DFT results

| formula | symmetry | case | functional | remark | ω$_{max}$(Γ) [cm-1] |
|---|---|---|---|---|---|
| orthorhombic Ba$_6$SrCa$_2$Zn$_3$ | No. 35 | ε$_{biax}$ = -1.5% in the (001) plane | r²SCAN | without LO-TO splitting | 147 |
| orthorhombic MoAg$_3$ | No. 47 | - | r²SCAN | without LO-TO splitting | 201 |